{"compound": "bare copper(111)", "system": "HfI4 adsorbed on a full inhibitor layer of pyridine (bound by pyridine → C5H4N* + ½ H2; 4.7 per nm²), less one molecule per cell,, surface cell area 1.48 nm²", "method": "transition-state theory on r²SCAN+rVV10", "remark": "not checked against measurements; the inhibitors move aside, over an unknown barrier; with estimated vibrations", "Arrhenius activation energy of molecular desorption (250 °C) [eV]": 1.61, "log10 of the prefactor of molecular desorption in s⁻¹ (250 °C)": 18.2, "log10 of the rate constant of molecular desorption in s⁻¹ (150 °C)": -1.0, "log10 of the rate constant of molecular desorption in s⁻¹ (250 °C)": 2.7, "log10 of the rate constant of molecular desorption in s⁻¹ (350 °C)": 5.2}
{"compound": "amorphous Si3N4 with 4.3 NH2 and 4.3 NH per nm²", "system": "HfI4 adsorbed on a full inhibitor layer of acetic acid (bound by AcOH + NH2* → C2H3O2* + NH3; 4.3 per nm²), 1.16 nm² cell", "method": "transition-state theory on ωB97M-V//r²SCAN+rVV10", "remark": "not checked against measurements; one patch of a glass that a learned potential made; the slab has a lower form; with estimated vibrations", "Arrhenius activation energy of molecular desorption (250 °C) [eV]": 1.73, "log10 of the rate constant of molecular desorption in s⁻¹ (150 °C)": -1.4, "log10 of the rate constant of molecular desorption in s⁻¹ (250 °C)": 2.6, "log10 of the rate constant of molecular desorption in s⁻¹ (350 °C)": 5.2}
{"compound": "bare noncrystalline Al2O3", "system": "methoxo(methyl)bis(methylcyclopentadienyl)hafnium adsorbed, surface cell area 1.11 nm²", "method": "transition-state theory on ωB97M-V//r²SCAN+rVV10", "remark": "not checked against measurements; one patch of a glass that a learned potential made; the adsorbed molecule has a nearly broken bond", "Arrhenius activation energy of molecular desorption (250 °C) [eV]": 2.86, "log10 of the rate constant of molecular desorption in s⁻¹ (150 °C)": -13.3, "log10 of the rate constant of molecular desorption in s⁻¹ (250 °C)": -6.8, "log10 of the rate constant of molecular desorption in s⁻¹ (350 °C)": -2.3, "log10 of the rate constant of molecular desorption in s⁻¹ (450 °C)": 0.8}
{"compound": "amorphous SiO2 with 4.1 OH per nm²", "system": "bis(ethylcyclopentadienyl)ruthenium adsorbed on a full inhibitor layer of (dimethylamino)trimethylsilane (bound by SiMe3(NMe2) + H* → SiC3H9* + C2H7N; 2.8 per nm²), less one molecule per cell,, 1.45 nm² cell", "method": "transition-state theory on optB88-vdW//r²SCAN+rVV10", "remark": "not checked against measurements; one patch of a glass that a learned potential made; the slab has a lower form; with estimated vibrations", "Arrhenius activation energy of molecular desorption (250 °C) [eV]": 0.92, "log10 of the rate constant of molecular desorption in s⁻¹ (150 °C)": 7.3, "log10 of the rate constant of molecular desorption in s⁻¹ (250 °C)": 9.4, "log10 of the rate constant of molecular desorption in s⁻¹ (350 °C)": 10.8}
{"compound": "bare tungsten(110)", "system": "HfCl4 adsorbed on a full inhibitor layer of benzotriazole (bound by benzotriazole → C6H5N3*; 2.0 per nm²), surface cell area 1.48 nm²", "method": "transition-state theory on r²SCAN+rVV10", "remark": "not checked against measurements; with estimated vibrations", "Arrhenius activation energy of molecular desorption (250 °C) [eV]": 1.37, "log10 of the prefactor of molecular desorption in s⁻¹ (250 °C)": 18.3, "log10 of the rate constant of molecular desorption in s⁻¹ (150 °C)": 2.0, "log10 of the rate constant of molecular desorption in s⁻¹ (250 °C)": 5.1, "log10 of the rate constant of molecular desorption in s⁻¹ (350 °C)": 7.2}
{"compound": "bare molybdenum(110)", "system": "trimethylgallium adsorbed on a full inhibitor layer of aniline (bound by aniline → C6H6N* + ½ H2; 2.6 per nm²), surface cell area 1.54 nm²", "method": "transition-state theory on rev-vdW-DF2//r²SCAN+rVV10", "remark": "not checked against measurements; with estimated vibrations", "Arrhenius activation energy of molecular desorption (250 °C) [eV]": 0.48, "log10 of the rate constant of molecular desorption in s⁻¹ (150 °C)": 10.3, "log10 of the rate constant of molecular desorption in s⁻¹ (250 °C)": 11.4, "log10 of the rate constant of molecular desorption in s⁻¹ (350 °C)": 12.2}
{"compound": "bare ruthenium(0001)", "system": "tetrakis(dimethylamido)hafnium adsorbed on a full inhibitor layer of HCOOH (bound by HCOOH → CHO2* + ½ H2; 7.6 per nm²), less one molecule per cell,, surface cell area 1.57 nm²", "method": "transition-state theory on rev-vdW-DF2//r²SCAN+rVV10", "remark": "not checked against measurements; with estimated vibrations", "Arrhenius activation energy of molecular desorption (250 °C) [eV]": 0.66, "log10 of the rate constant of molecular desorption in s⁻¹ (150 °C)": 11.2, "log10 of the rate constant of molecular desorption in s⁻¹ (250 °C)": 12.7}
{"compound": "amorphous HfO2 with 6.7 OH/nm²", "system": "(1-ethyl-1,4-cyclohexadiene)(ethylbenzene)ruthenium adsorbed, surface cell area 1.19 nm²", "method": "transition-state theory on optB88-vdW//r²SCAN+rVV10", "remark": "not checked against measurements; crowded by its periodic images; one patch of a glass that a learned potential made", "Arrhenius activation energy of molecular desorption (250 °C) [eV]": 1.43, "log10 of the rate constant of molecular desorption in s⁻¹ (150 °C)": 1.8, "log10 of the rate constant of molecular desorption in s⁻¹ (250 °C)": 5.1, "log10 of the rate constant of molecular desorption in s⁻¹ (350 °C)": 7.3, "log10 of the rate constant of molecular desorption in s⁻¹ (450 °C)": 8.8}